DFT results

- wurtzite ZnO doped with 25% Mn on the cation sites, cell and ions relaxed to zero stress, single Zn₃₆Mn₁₂O₄₈ SQS cell: HSE06 hybrid DFT (remark: not checked against measurements; an electronic state is unsure) k_t² 8.0 %
- wurtzite ZnS doped with 41.7% Mg on the cation sites, cell and ions relaxed to zero stress, single Zn₂₈Mg₂₀S₄₈ SQS cell: HSE06 hybrid DFT (remark: not checked against measurements) k_t² 1.6 %
- wurtzite GaN with 4.17% Be and 4.17% Si on the cation sublattice, cell and ions relaxed to zero stress, single Ga₄₄Be₂Si₂N₄₈ SQS cell: r2SCAN meta-GGA (remark: not checked against measurements) k_t² 1.2 %
- wurtzite GaN with 8.33% Sr and 8.33% Zr on the cation sublattice, cell and ions relaxed to zero stress, single Ga₄₀Sr₄Zr₄N₄₈ SQS cell: DFT (PBEsol) (remark: not checked against measurements) k_t² 2.4 %
- wurtzite GaN with 12.5% Mg and 12.5% Sn on the cation sublattice, cell and ions relaxed to zero stress, single Ga₃₆Mg₆Sn₆N₄₈ SQS cell: HSE06 hybrid DFT (remark: not checked against measurements) k_t² 3.1 %
- wurtzite GaN doped with Ca on 18.8% of cation sites and charge-compensated by vacancies on 6.25% of the N sites, cell and ions relaxed to zero stress, single Ga₃₉Ca₉N₄₅ SQS cell: DFT-LDA (remark: not checked against measurements; the gap is narrow, which makes responses unsure) k_t² 4.6 %
- wurtzite GaN with 37.5% Zn and 12.5% Mo on the cation sublattice, cell and ions relaxed to zero stress, single Ga₂₄Zn₁₈Mo₆N₄₈ SQS cell: HSE06 hybrid DFT (remark: not checked against measurements; only r2SCAN+rVV10 found the lowest electronic state) k_t² 0.7 %
- wurtzite ZnO doped with 25% Cd on the cation sites, (0001) film, 0% epitaxial strain, one Zn₃₆Cd₁₂O₄₈ SQS supercell: DFT (PBEsol) (remark: not checked against measurements; the gap is narrow, which makes responses unsure) k_t² 8.3 %
- gallium-doped wurtzite Zn₀.₆₇Mg₀.₃₃O (4.17% of the cation sites) with 2.08% compensating cation vacancies, cell and ions relaxed to zero stress, single Zn₂₉Mg₁₆Ga₂O₄₈ SQS cell: r2SCAN meta-GGA (remark: not checked against measurements) k_t² 13.0 %
- wurtzite GaN with Be on 16.7% of the cation sites and Hf on 16.7% of the cation sites, stress-free, one quasi-random Ga32Be8Hf8N48 cell: HSE06 hybrid DFT (remark: not checked against measurements) k_t² 9.2 %